First-principles data

[r²SCAN+rVV10] slab model of the orthorhombic Pca21 HfO2 (101) surface (free-standing, 6 cation layers), 1 O²⁻ relocated to the positive face from the negative face for every 73 Å², 1 by 2 surface cell, polar direction parallel to c (remark: not checked against measurements): ⟨M–O⟩ bond length of 2-coordinated O at the positive polar (P⁺) termination = 1.99 Å, ⟨q_Bader⟩ of O_2c at the positive polar surface = -1.26 e, ⟨M–O⟩ bond length of 3-coordinated O at the positive polar (P⁺) termination = 2.11 Å, ⟨q_Bader⟩ of O_3c at the positive polar surface = -1.31 e
[scalar-relativistic MP2] neutral Zn atom interacting with a neutral W atom in vacuum, lowest potential curve found, separated-atom asymptote set to zero (remark: not checked against measurements; lacks spin-orbit coupling, which matters here): interaction energy at a separation of 1 Å = 159.3 eV, interaction energy at a separation of 1.1 Å = 99.88 eV, interaction energy at a separation of 1.2 Å = 63.72 eV, interaction energy at a separation of 1.3 Å = 41.25 eV, interaction energy at a separation of 1.4 Å = 27.16 eV, interaction energy at a separation of 1.5 Å = 18.08 eV
[PBEsol on HSE06 geometries] wurtzite GaN, Ga-site vacancy, q = 0, S = 3/2, approximately C_3v symmetry: net spin magnetization summed over all Ga sites = 0.01 electrons, net spin magnetization summed over all N sites = 2.99 electrons
[ωB97M-V//r²SCAN+rVV10] Cl2 adsorbed on Si0.5Ge0.5(100)-(2×1), with one Cl on each dimer atom, coverage 0.82 per nm², intact (remark: not checked against measurements; one random arrangement of the alloy; at best metastable, as a reacted form is lower in r2SCAN+rVV10): E_ads (negative for stable adsorption) = -0.19 eV
[DFT-HSE06] alpha-Al2O3 [R-3c], Cl on O's site next to a vacancy of Al, charge -1, spin 1/2, about C1 symmetry, nucleus: Al with 6 O at 1.82 to 1.99 Å, 1.93 Å from the atom with the most spin: Voronoi atomic spin population ρ = -0.006 electrons, s-orbital spin population in the atom's PAW sphere = -0.003 electrons, p contribution to the site's PAW-sphere spin magnetisation = -0.004 electrons, Nd↑ − Nd↓ in the atom's PAW sphere = -0.001 electrons
[DD-RSH-CAM] B-Nb2O5, Zr substituting for Nb (remark: this method missed its lab check on levels): ZPL energy for electron capture by the 0 charge state = 3.25 eV, Franck–Condon shift for electron capture at charge 0 = 1.67 eV, average phonon energy ⟨ħω⟩ for electron trapping at a defect of charge 0 = 55 meV, S (Huang–Rhys, lower bound) for e⁻ capture at q = 0 = 30.2, classical barrier for electron capture by multiphonon emission at a center of charge 0 = 0.38 eV, free-to-bound emission peak (radiative electron capture, initial q = 0) = 1.58 eV
[PBE0-D3(BJ)/SMD//B3LYP-D4] the aqueous cleavage of the Si-O bond of Si(OH)3-OPO(OH)2 (a cluster model of phosphosilicate glass) by OH⁻, 3 further explicit waters, etchant at 1 mol/L, associative path (remark: this method missed its lab check; the change with temperature is unreliable): log10 of the Eyring rate constant per bond (s⁻¹) at 80 °C and 1 M etchant = 5.5
[HSE06-D3(BJ)//r²SCAN+rVV10] Si(100)-(2×1):F with one F per dimer atom, etch step (*Si)2(*SiF)CF + HF(g) → (*Si)2CHF + *SiF2 (HF breaking the C-Si dimer bond; C in place of the reacting Si atom), periodic slab with a lateral area of 1.18 nm² (remark: not checked against measurements): E_ads of the reactant (negative if bound) = -0.15 eV, reaction energy ΔEr (product relative to isolated reactants) = -2.32 eV